Simulation summary

Q: What does revPBE give for divanadium pentoxide in I4/mmm?
A: The electronic density of states near the Fermi level (within about 0.2 eV) is 0.322 states/eV per atom.

Q: What does PBEsol give for Co1 In1 Ni1 Zr2 in Cmmm (under biaxial strain of +0.75% in the (001) plane)?
A: The electronic density of states near the Fermi level (within about 0.2 eV) is 0.669 states/eV per atom, the strain energy is 0.988 meV per atom and the mean in-plane stress σ∥ (positive = tensile) is 1.488 GPa.